Task: estimate the transition-state theory on HSE06-D3(BJ)//r2SCAN+rVV10 with a ωB97M-V cluster correction result for the etch step (*N)2(*NH)SiH + HF(g) + HF(g) → (*N)2SiHF···*NH2 + HF(g) (HF adding across the Si-N back bond (to *NH), with a second HF as the proton's relay) on β-Si3N4(0001) with 6.0 Si-H and 6.0 NH per nm² (1.50 nm² cell) (remark: r2SCAN+rVV10 missed its lab check on barriers; the products lie above the transition state).
Answer: decadic logarithm of the barrier-crossing rate constant in s⁻¹ from the adsorbed state at 25 °C 1.6, decadic logarithm of the barrier-crossing rate constant in s⁻¹ from the adsorbed state at 250 °C 6.0 and decadic logarithm of the barrier-crossing rate constant in s⁻¹ from the adsorbed state at 600 °C 8.2

Q: What does DFT-HSE06 give for S on O's site next to Sc on Hf's site in monoclinic HfO2 (P21/c) (in its lowest form at each charge) (remark: not checked against measurements)?
A: The minimum principal component of the elastic dipole tensor, charge state -1, Fermi level at the valence band maximum (positive for expansion) is -2.1 eV, the middle eigenvalue of the elastic dipole tensor, charge state -1, EF at the valence band maximum (positive for lattice expansion) is 11.5 eV and the elastic dipole tensor, max. principal value (q = -1, EF at VBM, > 0 for expansion) is 21.9 eV.

Q: What does ωB97M-V//ωB97X-D3(BJ) give for the vapor-phase ligand metathesis of GeH₄ with Al(CH₃)₂Cl giving GeH₃Cl and AlH(CH₃)₂?
A: The quantum tunnelling correction factor at 100 °C from the Eckart model for the highest transition state is 1, the quantum tunnelling correction factor at 200 °C from the Eckart model for the highest transition state is 1, the quantum tunnelling correction factor at 300 °C from the Eckart model for the highest transition state is 1 and the quantum tunnelling correction factor at 400 °C from the Eckart model for the highest transition state is 1.

Task: estimate the RPBE//r2SCAN+rVV10 result for initially bare Rh(100), after adsorbing 10.5 Cl per nm² (1.15 nm² cell) (remark: r2SCAN+rVV10 missed its lab check on level shifts; r2SCAN+rVV10's magnetism here may be an artefact).
Answer: Φ 5.29 eV and Φ(modified) − Φ(unmodified) 0.37 eV

Task: estimate the transition-state theory on RPBE result for a single Mn adatom at a close-packed step on the Ni(100) surface (remark: the same calculation in r2SCAN+rVV10 missed its lab check on barriers; the prefactor is assumed, and may be tenfold off).
Answer: rate constant k(25 °C) per path for descent of the step by the exchange mechanism 0.063 s⁻¹, rate constant k(100 °C) per path for descent of the step by the exchange mechanism 36 s⁻¹, rate constant k(250 °C) per path for descent of the step by the exchange mechanism 49000 s⁻¹ and rate constant k(400 °C) per path for descent of the step by the exchange mechanism 2.7e+06 s⁻¹

Task: estimate the ωB97M-V//r2SCAN+rVV10 result for hexafluoroacetylacetone (enol) adsorbed on fluorinated rutile TiO2(110), with 5.2 terminal F and 5.2 bridging F per nm² (coverage 0.87 per nm², intact) (remark: not checked against measurements; depends on the slab's thickness; the surface is metastable, as it has a lower form).
Answer: ΔE_ads (negative means binding) -0.58 eV

Q: What does DFT-r2SCAN give for Mg on Si's site next to Si on C's site in 4H-SiC (P63mc) (4H polytype, charge -1, C3v symmetry, local vibrational mode: the 4th highest of 4, mostly of atoms other than the defect's Mg, in a phonon gap) (remark: its lab check passed, but had no case like this)?
A: The ω_harm is 670 cm^-1.

Task: estimate the LAK on r2SCAN geometries result for an O atom (bonded to 1 In and 3 Zn; 3.58 Å from the defect) at an O vacancy holding one H (charge -1; as H on metal; the missing O was bonded to 2 In and 1 Zn; nearest metals In at 1.8 Å, In at 1.9 Å, Zn at 2.2 Å, Ga at 3.3 Å and Zn at 3.5 Å) in non-crystalline InGaZnO₄ formed by cooling at 3 kelvin per picosecond (remark: such values missed their lab check; a learned potential made the glass; it may ionize in a larger cell; metals trap two of the electrons, and in HSE06 such forms are almost never as stable as charge +1).
Answer: ¹⁷O NMR quadrupolar coupling parameter C_Q -2.15 MHz

Q: What does harmonic transition-state theory on RPBE//rev-vdW-DF2 give for the reaction Ta((CH3)3CN)(N(CH3)2)N* + H* → Ta((CH3)3CN)N* + HN(CH3)2* on N-terminated ε-TaN(10-11) (remark: the saddle is only one stage's, and another may be higher; DFT didn't follow the whole path)?
A: The log10 of the site-normalized forward rate constant in s⁻¹ at unit coverages, 200 °C is -7.4, the log10 of the site-normalized forward rate constant in s⁻¹ at unit coverages, 300 °C is -3.6, the log10 of the site-normalized forward rate constant in s⁻¹ at unit coverages, 400 °C is -1.0 and the base-10 logarithm of the per-site reverse rate constant in s⁻¹ at 300 °C and unit coverages is 4.2.

Task: estimate the DFT-r2SCAN result for Be substituting for Ga paired with the Li interstitial in zinc-blende GaAs (energetically preferred configuration in each charge state).
Answer: Ω_rel at q = 0 -5.4 Å^3, rate of change of formation energy with (001) in-plane biaxial tensile strain at charge 0 28 meV/%, dE_f/dε for uniaxial stress ∥ [110] (ε > 0 in tension, q = 0, min. over orientations) 11 meV/% and maximum ∂E_form/∂ε over orientations, uniaxial tension along [110] with lateral relaxation, charge state 0 16 meV/%

Task: estimate the DFT-HSE06 result for the O-site F dopant in amorphous InGaZnO (In/Ga/Zn = 2/1/1) (in place of an O atom that had two Ga neighbors at 1.86 and 1.90 Å and one In neighbor at 2.05 Å) (remark: a learned potential made the glass; not checked against measurements; one site in one model; includes a lasting rearrangement of the glass).
Answer: Fermi level, counted upwards from the conduction band minimum, at which the ion takes two electrons and parts into a neutral O vacancy and a distant ion (charge +1) 0.47 eV

Q: What does DFT-HSE06 give for Al substituting for Ga paired with a missing O atom in β-Ga₂O₃ (O site with 3 Ga neighbours at a mean 1.91 Å and Ga site with 6 O neighbours at a mean 2.00 Å, magnetic moment 0 μ_B at q = +2 and 1 μ_B at q = +1, metastable configuration at q = +2) (remark: one charge is never the lowest (negative U); the pair isn't bound at some charges)?
A: The ε(+2/+1) − Ev is 3.18 eV and the Ec − ε(+2/+1) is 1.02 eV.

Task: estimate the PBEsol on rescaled r2SCAN geometries result for the V_C–N complex in cubic NbC (Fm-3m) (remark: not checked against measurements).
Answer: log10 of the vacancy concentration per host atom required to trap 50% of the N at 100 °C -63.3, log10 of the vacancy concentration per host atom required to trap 50% of the N at 400 °C -34.6 and log10 of the vacancy concentration per host atom required to trap 50% of the N at 800 °C -21.3

Q: What does r2SCAN ΔSCF on HSE06 geometries give for an O atom (bonded to 3 Al at 1.78 to 1.90 Å; 2.3 Å from the defect's centre; 3.3 Å into the amorphous Al2O3 from the interface at the N face (000-1) of Al0.25Ga0.75N) at an O vacancy (charge 0; 1.7 Å into the amorphous Al2O3 from the interface at the N face (000-1) of Al0.25Ga0.75N) in a stack of Al2O3 on Al0.25Ga0.75N(0001) (remark: atoms' shifts narrowly missed their lab check; one small model of the interface; the glass has partly ordered; atoms move off their sites; a bond of the stack has broken)?
A: The oxygen 1s binding energy minus its average over the interior of the amorphous Al₂O₃ lacking the defect is 0.35 eV.

Q: What does ωB97M-V//r2SCAN+rVV10 give for the reaction Al(CH3)3(g) → Al(CH3)2* + CH3* (dissociative adsorption; Al(CH3)2 goes to the N rest atom and CH3 to the Al adatom) at an adatom and the nearest rest atom (bare Al and bare N) on clean AlN(000-1)-2×2 with Al adatoms (1.00 nm² cell) (remark: not checked against measurements)?
A: The reactant adsorption energy (negative if bound) is -3.67 eV.

Task: estimate the G0W0@ωB97X-D3(BJ)//ωB97X-D3(BJ) result for gaseous Si(NEt2)2 (name: bis(diethylamido)silicon) (remark: not checked against measurements).
Answer: binding energy of occupied level 20 counted down from the HOMO, degenerate levels counted once 20.9 eV, binding energy of occupied level 21 counted down from the HOMO, degenerate levels counted once 23.1 eV, binding energy of occupied level 22 counted down from the HOMO, degenerate levels counted once 24.2 eV and binding energy of occupied level 23 counted down from the HOMO, degenerate levels counted once 27.5 eV

Task: estimate the PBE0-D3(BJ)//ωB97X-D3(BJ) result for gaseous TiF3(NH3) (name: amminetrifluorotitanium) (remark: not checked against measurements; a ground state's spin is unsure; this method's vertical and adiabatic electronic energies are in an impossible order, so at least one is poor).
Answer: adiabatic electron affinity EA_ad (anion fragments into a weakly bound complex) 0.14 eV

Task: estimate the rev-vdW-DF2 result for Cl/NiSi₂(111) (adatom, Si-terminated surface, preadsorbed CO at 7.8 nm⁻²) (in-plane cell area 1.15 nm²) (remark: the layer rearranges into a lower form than its reference; an adsorbed state may be short-lived; the layer has a lower arrangement that the search missed; the layer is metastable).
Answer: shortest Cl–Si bond length between adsorbate and surface 2.12 angstrom

Task: estimate the HISS result for a T4-type C adatom (directly above a second-layer C) with a dangling bond backed by three Si, near nitrided SiO₂ on the polar faces of 4H-SiC (0.5 Å into the amorphous SiO2 from interface 1, the Si face, (0001), of 4H-SiC against nitrided SiO2, total charge +1, reaction: C-H → bare C + H in a nearby bond) (remark: one path at one site in one model; the bonds that change differ from those named; an end point may not be fully relaxed; the same calculation in HSE06 missed its lab check).
Answer: energy of the initial state relative to the neutral passivated site alone and a hole at the valence edge of 4H-SiC -0.16 eV

Task: estimate the r2SCAN-D4/SMD//B3LYP-D4 result for the aqueous cleavage of the Sn-O bond of Sn(OH)3-OSn(OH)2CH3 (a cluster model of a tin-oxo resist) by water (hydrolyzed in pure water, 3 more waters included explicitly) (remark: this method missed its lab check; includes the metal's uptake of water; the metal may hold too few waters; forms with a further bridge, which can be much lower, were left out).
Answer: free energy of the product complex with respect to the isolated reactants at 25 °C -51.8 kJ/mol

Task: estimate the LAK on r2SCAN geometries result for an O atom (bonded to 1 In and 2 Ga at 1.83 to 2.21 Å) in amorphous In-Ga-Zn oxide (In:Ga:Zn = 1:4:1) (defect-free, quenched sample 4) (remark: such values missed their lab check; a learned potential made the glass).
Answer: ¹⁷O NMR quadrupolar coupling parameter C_Q 5.11 MHz

Task: estimate the harmonic transition-state theory on r2SCAN+rVV10//rev-vdW-DF2 result for the SiH₃N(CH₃)₂* → SiH₂N(CH₃)₂* + H* reaction on tmm-precovered (2.1 tmm/nm²) RuSi(110) of CsCl type with Ru/Si termination (0.97 nm² cell, tmm: trimethylenemethane) (remark: the same calculation in rev-vdW-DF2 missed its lab check on clean surfaces' barriers; an adsorbed state may be short-lived; it may split as it lands; may be too fast, as any rise to the separated fragments isn't counted).
Answer: decadic logarithm of the forward rate coefficient in s⁻¹ at 200 °C 9.3, decadic logarithm of the forward rate coefficient in s⁻¹ at 300 °C 10.0 and decadic logarithm of the forward rate coefficient in s⁻¹ at 400 °C 10.6

Q: What does transition-state theory on HSE06-D3(BJ)//r2SCAN+rVV10 give for the etch step (*Si)3Si• + PF5(g) → (*Si)3SiF + PF4(g) (the dangling bond taking F from PF5) on Si(111) with one F bonded to every outermost Si atom (surface area of 1.15 nm² per cell) (remark: this method missed its lab check on barriers; a structure isn't fully relaxed; semilocal DFT tends to lower or remove radicals' barriers)?
A: The log10 of the pseudo-first-order rate constant in s⁻¹ per free site, from the gas at 1 Torr and 25 °C is -13.0, the log10 of the pseudo-first-order rate constant in s⁻¹ per free site, from the gas at 1 Torr and 250 °C is -6.8 and the log10 of the pseudo-first-order rate constant in s⁻¹ per free site, from the gas at 1 Torr and 600 °C is -3.3.

Task: estimate the PBEsol ΔSCF on r2SCAN+rVV10 geometries result for a C atom (in C2H6N; bonded to 3 H and N; one of 2 alike) of the adsorbed product of the step Sn(NMe2)4 → Sn(NMe2)3* + NMe2* on wurtzite (B4) ZnO with a bare (10-10) surface (0.75 nm⁻² coverage) (remark: not checked against measurements; the product may have lower forms).
Answer: ΔBE(C 1s) relative to C bound to 3 H and N in TDMASn vapor -0.86 eV

Q: What does LAK on r2SCAN geometries give for a Zn atom (bonded to 4 O; 3.42 Å from the defect) at an O vacancy (charge +2; the missing O was bonded to 1 Ga and 3 Zn; nearest metals Zn at 2.2 Å, Zn at 2.3 Å, Zn at 2.3 Å, Ga at 2.7 Å and Zn at 3.2 Å) in amorphous In-Ga-Zn-O (In:Ga:Zn = 1:1:2) (remark: such values missed their lab check; a learned potential made the glass)?
A: The ⁶⁷Zn NMR quadrupolar coupling parameter C_Q is 22.2 MHz.

Q: What does harmonic transition-state theory on r2SCAN+rVV10//rev-vdW-DF2 give for the reaction Si2H6* → SiH3SiH2* + H* on Si-terminated C54-TiSi2(111) precovered with 15.4 F per nm² (1.36 nm² cell) (remark: the same calculation in rev-vdW-DF2 missed its lab check on clean surfaces' barriers; the layer has a lower arrangement that the search missed; the surface itself rearranges; counts from the reactant's rearranged layer; the top may be too high, as its layer is in a higher form than the reactant's; may include a further rebuilding of the surface)?
A: The log10 of the reactive sticking probability at 300 °C, assuming no blocking by the layer is -14.2.

Q: What does CCSD(T)//ωB97X-D3(BJ) give for gaseous In(SiMe3)Cl2 (name: dichloro(trimethylsilyl)indium) (remark: not checked against measurements)?
A: The vertical ionization potential is 9.57 eV, the adiabatic ionization energy is 8.78 eV, the vertical first electron affinity is 0.51 eV, the EA (adiabatic) is 1.54 eV and the anion vertical electron detachment energy (VEDE) is 2.49 eV.

Q: What does ωB97M-V/SMD//B3LYP-D4 give for the aqueous oxidation of the Ge-Ge bond of Ge(OH)2F-GeH3 (a cluster model of germanium) by H2O2 (3 further explicit waters, etchant at 1 mol/L, multistep oxidation) (remark: this method missed its lab check)?
A: The reactant complex (RC) electronic energy relative to infinitely separated reactants is -41.0 kJ/mol, the electronic energy of TS1 (Ge–O bond formation and H transfer) relative to the separated reactants is -9.5 kJ/mol, the relative electronic energy of the adduct intermediate (separated reactants set to zero) is -13.2 kJ/mol, the ΔEel of the second saddle point vs. separated reactants, Ge-O forms, Ge-Ge breaks, O-O breaks and H transfer is 51.2 kJ/mol and the electronic energy change from the isolated reactants to the product complex is -402.1 kJ/mol.

Q: What does LAK on r2SCAN geometries give for a Zn atom (neighbours O at 1.98, 1.98 and 2.05 Å; H at 1.74 Å; nearest metal Zn at 2.89 Å; 1.74 Å from the defect) at an O vacancy holding one H (charge -1; as H on metal; the missing O was bonded to 1 In and 3 Zn; nearest metals Zn at 1.9 Å, Zn at 2.0 Å, Zn at 2.1 Å, In at 2.6 Å and Zn at 3.1 Å) in amorphous In-Zn oxide (In:Zn = 1:5) (remark: such values missed their lab check; a learned potential made the glass; metals trap two of the electrons, and in HSE06 such forms are almost never as stable as charge +1; the sign means little, as η is near 1)?
A: The ⁶⁷Zn NMR quadrupolar coupling parameter C_Q is -11.6 MHz and the asymmetry parameter η of the electric field gradient tensor is 0.92.

Q: What does r2SCAN-D4//ωB97X-D3(BJ) give for the gas-phase ion-pair formation e⁻ + Mo(C2Me2)(CO)5 → Mo(C2Me2)(CO)4⁻ + CO⁺ + e⁻ (C2Me2: 2-butyne) (remark: not checked against measurements)?
A: The reaction threshold energy from thermochemistry at 0 K is 13.90 eV.

Q: What does optB88-vdW//rev-vdW-DF2 give for the reaction HI* → H* + I* on Ir(111) precovered with 2.5 Me-amd per nm² (1.61 nm² cell, Me-amd: N,N'-dimethylacetamidinate) (remark: not checked against measurements)?
A: The energy of reaction with all species adsorbed separately is -1.59 eV.

Q: What does DFT-r2SCAN give for the interstitial-substitutional C-Cl pair, with Cl replacing Ru and displaced from the ideal lattice site, in hexagonal Ru (P6₃/mmc) (supercell: 96 sites, separation: 3.51 Å, shared host neighbors: none, Ru neighbors: 6 for C, 3 for Cl)?
A: The relaxation volume difference ΔΩ_rel (pair minus sum of isolated defects) is -0.2 Å^3, the maximum displacement d_max of the host atoms is 0.15 angstrom, the net Bader charge of carbon is -0.85 e, the minimum C-Ru distance is 1.98 angstrom, the net Bader charge of chlorine is -0.47 e and the minimum Cl-Ru distance is 2.29 angstrom.